Calculated properties

Cu1 Hf4 Ru1 (P4/mmm) by DFT-r2SCAN => plasma frequency ωp 4.07 eV, √⟨v_F²⟩ 4.25 ×10⁵ m/s, λ × ρ0 13.6 ×10⁻¹⁶ Ω m², lowest free-carrier plasma energy 2.66 eV, maximum plasma energy ħω_p 4.62 eV, ρλ along the most favorable axis 10.6 ×10⁻¹⁶ Ω m²
Ga1 In4 Sn1 (P4/mmm) by DFT-r2SCAN => plasma frequency ωp 9.48 eV, √⟨v_F²⟩ 13.7 ×10⁵ m/s, λ × ρ0 7.83 ×10⁻¹⁶ Ω m², lowest free-carrier plasma energy 9.39 eV, maximum plasma energy ħω_p 9.66 eV, ρλ along the most favorable axis 7.70 ×10⁻¹⁶ Ω m²
η-Ta₂N₃ (Pnma) by DFT-r2SCAN => plasma frequency ωp 2.63 eV, √⟨v_F²⟩ 3.18 ×10⁵ m/s, λ × ρ0 24.0 ×10⁻¹⁶ Ω m², lowest free-carrier plasma energy 1.78 eV, maximum plasma energy ħω_p 3.37 eV, ρλ along the most favorable axis 14.2 ×10⁻¹⁶ Ω m²
Co1 Ge2 La1 Ru1 (I4̄m2) by DFT-r2SCAN => plasma frequency ωp 3.75 eV, √⟨v_F²⟩ 4.00 ×10⁵ m/s, λ × ρ0 16.1 ×10⁻¹⁶ Ω m², lowest free-carrier plasma energy 2.93 eV, maximum plasma energy ħω_p 5.01 eV, ρλ along the most favorable axis 9.98 ×10⁻¹⁶ Ω m²
ordered LaPt₂Ge₁.₅Si₀.₅ (P4̄m2) by DFT-r2SCAN => plasma frequency ωp 4.49 eV, √⟨v_F²⟩ 5.32 ×10⁵ m/s, λ × ρ0 13.9 ×10⁻¹⁶ Ω m², lowest free-carrier plasma energy 2.52 eV, maximum plasma energy ħω_p 5.20 eV, ρλ along the most favorable axis 10.5 ×10⁻¹⁶ Ω m²
As1 Ni3 (Cmcm) by DFT-r2SCAN => plasma frequency ωp 3.54 eV, √⟨v_F²⟩ 2.91 ×10⁵ m/s, λ × ρ0 12.5 ×10⁻¹⁶ Ω m², lowest free-carrier plasma energy 3.06 eV, maximum plasma energy ħω_p 4.20 eV, ρλ along the most favorable axis 8.69 ×10⁻¹⁶ Ω m²
Sc4HfZr3 (C2/m) by DFT-r2SCAN => plasma frequency ωp 3.31 eV, √⟨v_F²⟩ 2.52 ×10⁵ m/s, λ × ρ0 12.1 ×10⁻¹⁶ Ω m², lowest free-carrier plasma energy 2.99 eV, maximum plasma energy ħω_p 3.55 eV, ρλ along the most favorable axis 10.9 ×10⁻¹⁶ Ω m²
SrLa2Si2 (P4/mbm) by DFT-r2SCAN => plasma frequency ωp 1.92 eV, √⟨v_F²⟩ 3.43 ×10⁵ m/s, λ × ρ0 48.4 ×10⁻¹⁶ Ω m², lowest free-carrier plasma energy 1.91 eV, maximum plasma energy ħω_p 1.93 eV, ρλ along the most favorable axis 47.8 ×10⁻¹⁶ Ω m²
Co1 Ge1 Mn1 (Ima2) by DFT-r2SCAN => plasma frequency ωp 2.55 eV, √⟨v_F²⟩ 3.44 ×10⁵ m/s, λ × ρ0 32.0 ×10⁻¹⁶ Ω m², lowest free-carrier plasma energy 1.97 eV, maximum plasma energy ħω_p 2.97 eV, ρλ along the most favorable axis 23.2 ×10⁻¹⁶ Ω m²
Au3 Ca4 In1 (Pmm2) by DFT-r2SCAN => plasma frequency ωp 3.77 eV, √⟨v_F²⟩ 4.99 ×10⁵ m/s, λ × ρ0 19.1 ×10⁻¹⁶ Ω m², lowest free-carrier plasma energy 2.78 eV, maximum plasma energy ħω_p 4.53 eV, ρλ along the most favorable axis 14.4 ×10⁻¹⁶ Ω m²
InGa2 (Imma) by DFT-r2SCAN => plasma frequency ωp 8.03 eV, √⟨v_F²⟩ 11.3 ×10⁵ m/s, λ × ρ0 8.96 ×10⁻¹⁶ Ω m², lowest free-carrier plasma energy 7.86 eV, maximum plasma energy ħω_p 8.15 eV, ρλ along the most favorable axis 8.78 ×10⁻¹⁶ Ω m²
ScCo4Cu (F-43m) by DFT-r2SCAN => plasma frequency ωp 4.44 eV, √⟨v_F²⟩ 3.63 ×10⁵ m/s, λ × ρ0 10.7 ×10⁻¹⁶ Ω m², spin polarisation of the current 30 %
Ba2Sr5Au4 (C2/m) by DFT-r2SCAN => plasma frequency ωp 2.10 eV, √⟨v_F²⟩ 3.38 ×10⁵ m/s, λ × ρ0 40.8 ×10⁻¹⁶ Ω m², lowest free-carrier plasma energy 1.99 eV, maximum plasma energy ħω_p 2.28 eV, ρλ along the most favorable axis 35.2 ×10⁻¹⁶ Ω m²
Ba2 O6 Sr1 Ta1 (P2₁/c) by DFT-r2SCAN => plasma frequency ωp 0.55 eV, √⟨v_F²⟩ 0.75 ×10⁵ m/s, λ × ρ0 128 ×10⁻¹⁶ Ω m², lowest free-carrier plasma energy 0.50 eV, maximum plasma energy ħω_p 0.63 eV, ρλ along the most favorable axis 103 ×10⁻¹⁶ Ω m²
As4 Hf2 Ni1 Pd3 Zr1 (Pm) by DFT-r2SCAN => plasma frequency ωp 1.06 eV, √⟨v_F²⟩ 3.02 ×10⁵ m/s, λ × ρ0 138 ×10⁻¹⁶ Ω m², lowest free-carrier plasma energy 0.88 eV, maximum plasma energy ħω_p 1.16 eV, ρλ along the most favorable axis 106 ×10⁻¹⁶ Ω m²
Ba1 In6 La5 (P2/m) by DFT-r2SCAN => plasma frequency ωp 2.48 eV, √⟨v_F²⟩ 3.19 ×10⁵ m/s, λ × ρ0 29.6 ×10⁻¹⁶ Ω m², lowest free-carrier plasma energy 2.17 eV, maximum plasma energy ħω_p 2.70 eV, ρλ along the most favorable axis 23.8 ×10⁻¹⁶ Ω m²
B1 Ga2 Hf6 (P6̄2m) by DFT-r2SCAN => plasma frequency ωp 3.35 eV, √⟨v_F²⟩ 3.33 ×10⁵ m/s, λ × ρ0 15.6 ×10⁻¹⁶ Ω m², lowest free-carrier plasma energy 1.86 eV, maximum plasma energy ħω_p 5.18 eV, ρλ along the most favorable axis 6.94 ×10⁻¹⁶ Ω m²
Ge3 Y2 Zn1 (Pnma) by DFT-r2SCAN => plasma frequency ωp 1.62 eV, √⟨v_F²⟩ 3.47 ×10⁵ m/s, λ × ρ0 70.8 ×10⁻¹⁶ Ω m², lowest free-carrier plasma energy 1.49 eV, maximum plasma energy ħω_p 1.80 eV, ρλ along the most favorable axis 59.1 ×10⁻¹⁶ Ω m²
ordered Hf₀.₅Ti₀.₅Pd₂ (C2/m) by DFT-r2SCAN => plasma frequency ωp 4.36 eV, √⟨v_F²⟩ 4.90 ×10⁵ m/s, λ × ρ0 13.8 ×10⁻¹⁶ Ω m², lowest free-carrier plasma energy 3.69 eV, maximum plasma energy ħω_p 4.97 eV, ρλ along the most favorable axis 10.2 ×10⁻¹⁶ Ω m²
As2 Ca1 Ni3 (C2/m) by DFT-r2SCAN => plasma frequency ωp 2.87 eV, √⟨v_F²⟩ 2.77 ×10⁵ m/s, λ × ρ0 18.0 ×10⁻¹⁶ Ω m², lowest free-carrier plasma energy 2.41 eV, maximum plasma energy ħω_p 3.38 eV, ρλ along the most favorable axis 14.0 ×10⁻¹⁶ Ω m²
Ir1 Mn1 Se4 (P2/m) by r²SCAN+rVV10 => plasma frequency ωp 2.46 eV, √⟨v_F²⟩ 3.43 ×10⁵ m/s, λ × ρ0 29.7 ×10⁻¹⁶ Ω m², lowest free-carrier plasma energy 2.02 eV, maximum plasma energy ħω_p 2.77 eV, ρλ along the most favorable axis 25.0 ×10⁻¹⁶ Ω m²
YCo2Zn10 (Fmmm) by DFT-r2SCAN => plasma frequency ωp 4.14 eV, √⟨v_F²⟩ 5.42 ×10⁵ m/s, λ × ρ0 17.0 ×10⁻¹⁶ Ω m², lowest free-carrier plasma energy 3.95 eV, maximum plasma energy ħω_p 4.34 eV, ρλ along the most favorable axis 15.7 ×10⁻¹⁶ Ω m²
SrCo2AsN (Cmcm) by DFT-r2SCAN => plasma frequency ωp 1.87 eV, √⟨v_F²⟩ 2.00 ×10⁵ m/s, λ × ρ0 29.5 ×10⁻¹⁶ Ω m², lowest free-carrier plasma energy 1.74 eV, maximum plasma energy ħω_p 2.11 eV, ρλ along the most favorable axis 22.2 ×10⁻¹⁶ Ω m²
La12 Ni5 Sn1 (Immm) by DFT-r2SCAN => plasma frequency ωp 2.08 eV, √⟨v_F²⟩ 2.30 ×10⁵ m/s, λ × ρ0 28.0 ×10⁻¹⁶ Ω m², lowest free-carrier plasma energy 1.99 eV, maximum plasma energy ħω_p 2.17 eV, ρλ along the most favorable axis 25.1 ×10⁻¹⁶ Ω m²